DFT results

We ran r2SCAN+SOC on electrons in the conduction band of InGa<sub>2</sub>N<sub>3</sub> (Cc) and found that its thermoelectric power (TEP) at 300 K with doping of 1e+18 per cubic centimetre is -226 uV/K, its thermoelectric power (TEP) at 300 K with doping of 1e+19 per cubic centimetre is -79 uV/K and its thermoelectric power (TEP) at 300 K with doping of 1e+20 per cubic centimetre is -23 uV/K.
When p-type transport in Nb<sub>2</sub>Ru<sub>3</sub>Si<sub>2</sub> (R3m) is calculated with r2SCAN+SOC (remark: The undoped crystal's own electrons and holes change the coefficient by 10 μV/K or more up to 10¹⁸ per cm³ at 300 K, up to 10²⁰ at 600 K and up to 10²⁰ at 900 K, and the second set's often at heavier doping and lower temperature too. Those values, of which some even have their sign reversed, hang on the gap, and on giving electrons and holes the same relaxation time. HSE06 gives these bands a gap of 0.65 eV), the thermoelectric power (TEP) at 300 K with doping of 1e+18 per cubic centimetre is 328 uV/K, the thermoelectric power (TEP) at 300 K with doping of 1e+19 per cubic centimetre is 326 uV/K, the thermoelectric power (TEP) at 300 K with doping of 1e+20 per cubic centimetre is 162 uV/K and the thermoelectric power (TEP) at 300 K with doping of 1e+21 per cubic centimetre is 92 uV/K.
We ran r2SCAN+SOC on holes in Bi2B8O15 (P-1) and found that its thermoelectric power (TEP) at 300 K with doping of 1e+18 per cubic centimetre is 555 uV/K, its thermoelectric power (TEP) at 300 K with doping of 1e+19 per cubic centimetre is 357 uV/K, its thermoelectric power (TEP) at 300 K with doping of 1e+20 per cubic centimetre is 163 uV/K and its thermoelectric power (TEP) at 300 K with doping of 1e+21 per cubic centimetre is 37 uV/K.
When electrons in the conduction band of MgAs<sub>2</sub> (I4<sub>1</sub>22) is calculated with HSE06+SOC, the thermoelectric power (TEP) at 300 K with doping of 1e+18 per cubic centimetre is -266 uV/K, the thermoelectric power (TEP) at 300 K with doping of 1e+19 per cubic centimetre is -103 uV/K and the thermoelectric power (TEP) at 300 K with doping of 1e+20 per cubic centimetre is -61 uV/K.
We ran r2SCAN+SOC on p-type transport in D024 HfPt<sub>3</sub> (remark: The undoped crystal's own electrons and holes change the coefficient by 10 μV/K or more up to 10²⁰ per cm³ at 300 K, up to 10²¹ at 600 K and up to 10²¹ at 900 K, and the second set's often at heavier doping and lower temperature too. Those values, of which some even have their sign reversed, hang on the overlap, and on giving electrons and holes the same relaxation time. HSE06 gives these bands no gap) and found that its thermoelectric power (TEP) at 300 K with doping of 1e+18 per cubic centimetre is -7 uV/K, its thermoelectric power (TEP) at 300 K with doping of 1e+19 per cubic centimetre is -7 uV/K, its thermoelectric power (TEP) at 300 K with doping of 1e+20 per cubic centimetre is -7 uV/K and its thermoelectric power (TEP) at 300 K with doping of 1e+21 per cubic centimetre is 18 uV/K.
When p-type transport in Bi<sub>2</sub>OF<sub>4</sub> (C2/c) is calculated with HSE06+SOC, the thermoelectric power (TEP) at 300 K with doping of 1e+18 per cubic centimetre is 712 uV/K, the thermoelectric power (TEP) at 300 K with doping of 1e+19 per cubic centimetre is 514 uV/K, the thermoelectric power (TEP) at 300 K with doping of 1e+20 per cubic centimetre is 316 uV/K and the thermoelectric power (TEP) at 300 K with doping of 1e+21 per cubic centimetre is 125 uV/K.
We ran r2SCAN+SOC on electrons in the conduction band of Na<sub>2</sub>ZnAlF<sub>7</sub> (Imma) and found that its thermoelectric power (TEP) at 300 K with doping of 1e+18 per cubic centimetre is -418 uV/K, its thermoelectric power (TEP) at 300 K with doping of 1e+19 per cubic centimetre is -226 uV/K and its thermoelectric power (TEP) at 300 K with doping of 1e+20 per cubic centimetre is -75 uV/K.
When electrons in AgPF6 (Fm-3m) is calculated with HSE06+SOC, the thermoelectric power (TEP) at 300 K with doping of 1e+18 per cubic centimetre is -435 uV/K, the thermoelectric power (TEP) at 300 K with doping of 1e+19 per cubic centimetre is -242 uV/K and the thermoelectric power (TEP) at 300 K with doping of 1e+20 per cubic centimetre is -85 uV/K.
When p-type transport in AgZn<sub>2</sub>AlTe<sub>4</sub> (I-42m) is calculated with r2SCAN+SOC, the thermoelectric power (TEP) at 300 K with doping of 1e+18 per cubic centimetre is 448 uV/K, the thermoelectric power (TEP) at 300 K with doping of 1e+19 per cubic centimetre is 263 uV/K, the thermoelectric power (TEP) at 300 K with doping of 1e+20 per cubic centimetre is 112 uV/K and the thermoelectric power (TEP) at 300 K with doping of 1e+21 per cubic centimetre is 36 uV/K.
When p-type transport in YSc(AsO<sub>4</sub>)<sub>2</sub> (I-4m2) is calculated with r2SCAN+SOC, the thermoelectric power (TEP) at 300 K with doping of 1e+18 per cubic centimetre is 708 uV/K, the thermoelectric power (TEP) at 300 K with doping of 1e+19 per cubic centimetre is 510 uV/K, the thermoelectric power (TEP) at 300 K with doping of 1e+20 per cubic centimetre is 316 uV/K and the thermoelectric power (TEP) at 300 K with doping of 1e+21 per cubic centimetre is 155 uV/K.
When p-type transport in CoSc<sub>7</sub>Cl<sub>12</sub> (R-3) is calculated with HSE06+SOC, the thermoelectric power (TEP) at 300 K with doping of 1e+18 per cubic centimetre is 709 uV/K, the thermoelectric power (TEP) at 300 K with doping of 1e+19 per cubic centimetre is 511 uV/K, the thermoelectric power (TEP) at 300 K with doping of 1e+20 per cubic centimetre is 313 uV/K and the thermoelectric power (TEP) at 300 K with doping of 1e+21 per cubic centimetre is 116 uV/K.
We ran r2SCAN+SOC on electrons in BaAu2SnSeS3 (P1) (remark: The undoped crystal's own electrons and holes change the coefficient by 10 μV/K or more up to 10¹⁸ per cm³ at 900 K, and the second set's often at heavier doping and lower temperature too. Those values hang on the gap, and on giving electrons and holes the same relaxation time. r2SCAN usually makes a gap too narrow. HSE06 gives these bands a gap of 1.42 eV) and found that its thermoelectric power (TEP) at 300 K with doping of 1e+18 per cubic centimetre is -382 uV/K, its thermoelectric power (TEP) at 300 K with doping of 1e+19 per cubic centimetre is -193 uV/K, its thermoelectric power (TEP) at 300 K with doping of 1e+20 per cubic centimetre is -61 uV/K and its thermoelectric power (TEP) at 300 K with doping of 1e+21 per cubic centimetre is -48 uV/K.
We ran r2SCAN+SOC on p-type transport in CdSb<sub>2</sub> (I4<sub>1</sub>22) (remark: The undoped crystal's own electrons and holes change the coefficient by 10 μV/K or more up to 10¹⁸ per cm³ at 300 K, up to 10¹⁹ at 600 K and up to 10²⁰ at 900 K, and the second set's often at heavier doping and lower temperature too. Those values, of which some even have their sign reversed, hang on the gap, and on giving electrons and holes the same relaxation time. r2SCAN usually makes a gap too narrow. HSE06 gives these bands a gap of 0.34 eV) and found that its thermoelectric power (TEP) at 300 K with doping of 1e+18 per cubic centimetre is 296 uV/K, its thermoelectric power (TEP) at 300 K with doping of 1e+19 per cubic centimetre is 231 uV/K, its thermoelectric power (TEP) at 300 K with doping of 1e+20 per cubic centimetre is 176 uV/K and its thermoelectric power (TEP) at 300 K with doping of 1e+21 per cubic centimetre is 70 uV/K.
When electrons in TlMo3Te3 (P63/m) is calculated with r2SCAN+SOC (remark: The undoped crystal's own electrons and holes change the coefficient by 10 μV/K or more up to 10²⁰ per cm³ at 300 K, up to 10²¹ at 600 K and up to 10²¹ at 900 K, and the second set's often at heavier doping and lower temperature too. Those values, of which some even have their sign reversed, hang on the overlap, and on giving electrons and holes the same relaxation time. r2SCAN can close a real gap. HSE06 gives these bands no gap), the thermoelectric power (TEP) at 300 K with doping of 1e+18 per cubic centimetre is 26 uV/K, the thermoelectric power (TEP) at 300 K with doping of 1e+19 per cubic centimetre is 24 uV/K, the thermoelectric power (TEP) at 300 K with doping of 1e+20 per cubic centimetre is -15 uV/K and the thermoelectric power (TEP) at 300 K with doping of 1e+21 per cubic centimetre is -6 uV/K.
When p-type transport in ZrP<sub>2</sub>O<sub>6</sub>F<sub>2</sub> (P-3m1) is calculated with HSE06+SOC, the thermoelectric power (TEP) at 300 K with doping of 1e+18 per cubic centimetre is 646 uV/K, the thermoelectric power (TEP) at 300 K with doping of 1e+19 per cubic centimetre is 448 uV/K, the thermoelectric power (TEP) at 300 K with doping of 1e+20 per cubic centimetre is 253 uV/K and the thermoelectric power (TEP) at 300 K with doping of 1e+21 per cubic centimetre is 74 uV/K.
We ran HSE06+SOC on holes in YGaTe3 (Ama2) and found that its thermoelectric power (TEP) at 300 K with doping of 1e+18 per cubic centimetre is 392 uV/K, its thermoelectric power (TEP) at 300 K with doping of 1e+19 per cubic centimetre is 207 uV/K, its thermoelectric power (TEP) at 300 K with doping of 1e+20 per cubic centimetre is 69 uV/K and its thermoelectric power (TEP) at 300 K with doping of 1e+21 per cubic centimetre is 23 uV/K.
When holes in RbSb2 (C2/m) is calculated with r2SCAN+SOC (remark: The undoped crystal's own electrons and holes change the coefficient by 10 μV/K or more up to 10¹⁸ per cm³ at 600 K and up to 10¹⁹ at 900 K, and the second set's often at heavier doping and lower temperature too. Those values, of which some even have their sign reversed, hang on the gap, and on giving electrons and holes the same relaxation time. r2SCAN usually makes a gap too narrow. HSE06 gives these bands a gap of 0.83 eV), the thermoelectric power (TEP) at 300 K with doping of 1e+18 per cubic centimetre is 451 uV/K, the thermoelectric power (TEP) at 300 K with doping of 1e+19 per cubic centimetre is 258 uV/K, the thermoelectric power (TEP) at 300 K with doping of 1e+20 per cubic centimetre is 96 uV/K and the thermoelectric power (TEP) at 300 K with doping of 1e+21 per cubic centimetre is 25 uV/K.
When p-type transport in Ca<sub>3</sub>SiO<sub>5</sub> (P6<sub>3</sub>mc) is calculated with r2SCAN+SOC, the thermoelectric power (TEP) at 300 K with doping of 1e+18 per cubic centimetre is 703 uV/K, the thermoelectric power (TEP) at 300 K with doping of 1e+19 per cubic centimetre is 505 uV/K, the thermoelectric power (TEP) at 300 K with doping of 1e+20 per cubic centimetre is 304 uV/K and the thermoelectric power (TEP) at 300 K with doping of 1e+21 per cubic centimetre is 91 uV/K.
We ran r2SCAN+SOC on holes in Pd2OF2 (I41/amd) (remark: The undoped crystal's own electrons and holes change the coefficient by 10 μV/K or more up to 10¹⁹ per cm³ at 900 K, and the second set's often at heavier doping and lower temperature too. Those values, of which some even have their sign reversed, hang on the gap, and on giving electrons and holes the same relaxation time. r2SCAN usually makes a gap too narrow. HSE06 gives these bands a gap of 2.87 eV; The holes are so heavy that they may hop rather than move in bands, which the calculation assumes) and found that its thermoelectric power (TEP) at 300 K with doping of 1e+18 per cubic centimetre is 814 uV/K, its thermoelectric power (TEP) at 300 K with doping of 1e+19 per cubic centimetre is 615 uV/K, its thermoelectric power (TEP) at 300 K with doping of 1e+20 per cubic centimetre is 418 uV/K and its thermoelectric power (TEP) at 300 K with doping of 1e+21 per cubic centimetre is 228 uV/K.
We ran HSE06+SOC on p-type transport in BaSi (Cmcm) and found that its thermoelectric power (TEP) at 300 K with doping of 1e+18 per cubic centimetre is -3 uV/K, its thermoelectric power (TEP) at 300 K with doping of 1e+19 per cubic centimetre is -2 uV/K, its thermoelectric power (TEP) at 300 K with doping of 1e+20 per cubic centimetre is -1 uV/K and its thermoelectric power (TEP) at 300 K with doping of 1e+21 per cubic centimetre is 12 uV/K.
We ran HSE06+SOC on p-type transport in ScInSe<sub>2</sub> (R3m) and found that its thermoelectric power (TEP) at 300 K with doping of 1e+18 per cubic centimetre is 324 uV/K, its thermoelectric power (TEP) at 300 K with doping of 1e+19 per cubic centimetre is 144 uV/K and its thermoelectric power (TEP) at 300 K with doping of 1e+20 per cubic centimetre is 39 uV/K.
We ran r2SCAN+SOC on holes in RbReO4 (I41/a) (remark: The holes are so heavy that they may hop rather than move in bands, which the calculation assumes) and found that its thermoelectric power (TEP) at 300 K with doping of 1e+18 per cubic centimetre is 820 uV/K, its thermoelectric power (TEP) at 300 K with doping of 1e+19 per cubic centimetre is 622 uV/K, its thermoelectric power (TEP) at 300 K with doping of 1e+20 per cubic centimetre is 424 uV/K and its thermoelectric power (TEP) at 300 K with doping of 1e+21 per cubic centimetre is 229 uV/K.
We ran r2SCAN+SOC on electrons in the conduction band of SrSi<sub>6</sub>N<sub>8</sub> (Imm2) and found that its thermoelectric power (TEP) at 300 K with doping of 1e+18 per cubic centimetre is -568 uV/K, its thermoelectric power (TEP) at 300 K with doping of 1e+19 per cubic centimetre is -370 uV/K, its thermoelectric power (TEP) at 300 K with doping of 1e+20 per cubic centimetre is -178 uV/K and its thermoelectric power (TEP) at 300 K with doping of 1e+21 per cubic centimetre is -42 uV/K.
When electrons in the conduction band of Sr<sub>3</sub>WO<sub>6</sub> (C2/m) is calculated with HSE06+SOC, the thermoelectric power (TEP) at 300 K with doping of 1e+18 per cubic centimetre is -526 uV/K, the thermoelectric power (TEP) at 300 K with doping of 1e+19 per cubic centimetre is -331 uV/K, the thermoelectric power (TEP) at 300 K with doping of 1e+20 per cubic centimetre is -160 uV/K and the thermoelectric power (TEP) at 300 K with doping of 1e+21 per cubic centimetre is -82 uV/K.